Computed values

[HSE06 ΔSCF on r2SCAN geometries] a-InGaZnO4, In atom (neighbours O at 2.13, 2.13, 2.14 and 2.16 Å; H at 1.78 Å; nearest metal Zn at 2.99 Å; 1.78 Å from the defect) at an O vacancy holding two H (charge 0; as two H on metals; the missing O was bonded to 1 In, 1 Ga and 1 Zn; nearest metals Ga at 1.9 Å, Zn at 2.3 Å, In at 2.5 Å, Ga at 2.8 Å and Ga at 3.1 Å) (remark: not checked against measurements; a learned potential made the glass; includes a lasting rearrangement of the glass): core-level In 3d binding-energy shift (relative to its element's mean in the defect-free film) = 0.20 eV
[PBEsol ΔSCF on r2SCAN geometries] bixbyite In2O3 (Ia-3), Si on In's site next to a vacancy of O, charge +3, on the In site with 6 O at 2.13 to 2.23 Å, atom: In with 5 O at 2.10 to 2.25 Å, 2.3 Å from the defect (remark: such values missed their lab check, which had only other elements): core-level In 3d binding-energy shift (relative to the same site in the perfect crystal) = 1.49 eV, core-level In 3d binding-energy shift (relative to the mean over In's sites in the perfect crystal) = 1.46 eV